Simulation summary

formula; symmetry; theory; E_f [eV per atom]
Al2NbC3; R-3m, no. 166; r2SCAN+rVV10; -0.11
AcSbS3; P21/c, no. 14; r2SCAN+rVV10; -1.47
Ni2CaSiH; Cmcm, no. 63; DFT-r2SCAN; -0.59
BiLaSbO6; P21/c, no. 14; r2SCAN+rVV10; -2.14